DFT results

compound  symmetry  functional  density of states within about 0.2 eV of the Fermi level [states/eV per atom]
PtAu2InBi  P3m1  OFR2  0.412